Computed values

Q: What does HSE06 give for the Sn_{As} defect in cubic boron arsenide in F-43m, cubic?
A: The nearest-neighbour Sn–B distance, charge state 0 is 2.18 Å and the off-center displacement of Sn (charge state 0) is 0.03 Å.

Q: What does r2SCAN give for the C_{i} defect in germanium (net magnetization 1 μB (q = +1), 0 μB (q = 0)) (remark: the spin is unsure; such barriers missed their lab check, and real ones can be far lower)?
A: The classical hole capture barrier at charge 0 from the configuration coordinate diagram is 0.00 eV.

Task: estimate the r²SCAN+rVV10 result for tetrakis(dimethylamido)hafnium adsorbed on a full inhibitor layer of acetylacetone (enol) (bound by Hacac + OH* → C5H7O2* + H2O; 2.8 per nm²) on Co native oxide surface model: wurtzite CoO(0001), 5.7 OH/nm², all bridging (1.40 nm² periodic slab model).
Answer: d_min(Hf_molecule–H_inhibitor) 3.11 Å, Δz of the precursor's Hf from the undisturbed layer's top heavy atom, positive above it 2.9 Å and Bader net charge of the adsorbate 0.01 e

Task: estimate the HSE06-D3(BJ)//r²SCAN+rVV10 result for the reaction In* + F* + C2H6(g) → In(C2H5)* + HF(g) at a top In atom (originally bonded to 6 F) on InF3(01-12) slab (in-plane supercell area: 1.17 nm2) (remark: not checked against measurements; a state may be metastable).
Answer: ligand uptake energy (negative = exothermic) 1.38 eV

Task: estimate the r²SCAN+rVV10 result for a full inhibitor layer of benzenethiol (bound by PhSH + OH* → C6H5S* + H2O) on amorphous HfO2 with 6.7 OH per nm² (1.19 nm² cell, 4.2 molecules per nm²) (remark: one patch of a glass that a learned potential made; the full layer is unfavourable at 200 °C and 100 Pa).
Answer: diameter of the largest gap after removing the most weakly bound molecule 0.9 Å, projected vdW area of the molecules per unit surface area, overlaps counted once 0.97, D_max of the openings in the layer 0.9 Å and mean vertical distance from the surface to the molecules' topmost atoms 4.6 Å

Q: What does harmonic transition-state theory on RPBE//rev-vdW-DF2 give for the reaction SiI2* → SiI* + I* on Si-terminated tetragonal WSi2(112) (remark: a pose with a barely broken bond is lower; the saddle is mainly another motion than the bond's breaking)?
A: The log10 k_fwd (s⁻¹) at 200 °C is 11.6, the log10 k_fwd (s⁻¹) at 300 °C is 11.7 and the log10 k_fwd (s⁻¹) at 400 °C is 11.8.

Q: What does ωB97M-V//ωB97X-D3(BJ) give for the gas-phase ion-pair dissociation e⁻ + CrBr3 → CrBr2⁺ + Br⁻ + e⁻ (remark: not checked against measurements)?
A: The 0 K thermochemical threshold energy is 8.40 eV.

Q: What does HSE06 on r²SCAN geometries give for an O atom (bonded to 5 In; 3.56 Å from the defect) at interstitial H (charge +1; as a hydroxyl; nearest metals Zn at 2.3 Å, In at 2.6 Å, In at 2.6 Å, Zn at 2.6 Å and In at 2.9 Å) in amorphous In-Zn oxide (In:Zn = 2:1) (remark: such values missed their lab check; a learned potential made the glass)?
A: The C_Q (e²qQ/h) of ¹⁷O is 3.28 MHz.

Q: What does PBEsol give for a perovskite (BaTiO3)_8 cell with 1 O missing and Y occupying 2 of the Ti positions (most stable configuration found, fully relaxed, P1 symmetry, pseudocubic a ≤ b ≤ c) (remark: the same calculation in PBEsol on the r2SCAN+rVV10 structure missed its lab check)?
A: The electronic dielectric constant along a is 5.12, the high-frequency dielectric constant along b is 5.13 and the ε∞ (E ∥ c) is 5.00.

Task: estimate the r2SCAN result for the (O_{i} + O_{i}) complex in α-quartz silica in P3_221, trigonal (lowest-energy configuration for each charge state) (remark: the supercell may bias an open shell's anisotropy; not checked against measurements).
Answer: lowest principal value of the elastic dipole tensor for q = -1, EF = E_VBM (positive = expansive) 6.4 eV, intermediate principal value of the elastic dipole tensor (positive = expansive) for charge state -1, Fermi level at the VBM 8.7 eV and largest principal value of the elastic dipole tensor in charge state -1 with the Fermi level at the VBM (positive for lattice expansion) 14.1 eV

Task: estimate the r2SCAN result for an O atom (bonded to 3 In at 2.00 to 2.09 Å) in a-In-Zn-O (cation ratio In:Zn = 5:1) (melt-quench model no. 2, without defects) (remark: such values missed their lab check; a learned potential made the glass).
Answer: C_Q (e²qQ/h) of ¹⁷O 4.41 MHz and EFG asymmetry parameter η 0.19

Task: estimate the r²SCAN on r²SCAN+rVV10 geometries result for a C atom (bonded to 3 H and C) of intact adsorbed BuNH2 on Ru(0001) surface with a 1/4 ML p(2×2) oxygen adlayer in hcp hollow sites (coverage 0.99 × 10¹⁴ cm⁻²) (remark: the hole is probably overscreened in this small cell).
Answer: final-state partial charge on C from Bader analysis, including the charge of the core hole -1.11 e and gain in QTAIM electron population of the adsorbate due to the core hole (exaggerates the charge transfer) 0.25

Task: estimate the ωB97M-V//ωB97X-D3(BJ) result for gaseous GaMe2(iBu) (name: isobutyldimethylgallium).
Answer: VIE 9.01 eV

Task: estimate the r²SCAN+rVV10 result for the etch step *Sr + *OH + HF(g) → *Sr-F + H2O(g) (HF turning OH into H2O, with its F going to Sr) on hydroxylated tetragonal SrTiO3(001), SrO-ended, with 3.3 OH that bridge two Sr and 3.3 lattice OH per nm² (in-plane supercell area: 1.21 nm2) (remark: not checked against measurements; a better way to the gas may need less; no saddle was found; the surface is metastable, as it has a lower form).
Answer: Ea,overall (largest rise from any state to a later one, incl. desorption) 1.37 eV

Q: What does RPBE//r²SCAN+rVV10 give for the reaction AsH3(g) + Cl* → AsH2* + HCl(g) (exchange with a surface group; the two bonds swap partners) at a surface Ge atom next to Ge on Cl-covered Si(001)-2×1 (2.36 nm² cell) (remark: not checked against measurements; includes a rearrangement after desorption)?
A: The ΔE_des of the gaseous product is -0.98 eV.

Task: estimate the LAK on r²SCAN geometries result for a Zn atom (bonded to 4 O; 3.32 Å from the defect) at an O vacancy (charge 0; the missing O was bonded to 1 In and 3 Zn; nearest metals In at 1.9 Å, Zn at 2.0 Å, Zn at 2.5 Å, Zn at 2.6 Å and Zn at 3.3 Å) in amorphous In-Zn oxide (In:Zn = 1:2) (remark: such values missed their lab check; a learned potential made the glass; the structure isn't a minimum in HSE06; includes a lasting rearrangement of the glass; the sign means little, as η is near 1).
Answer: QCC C_Q for Zn-67 -10.8 MHz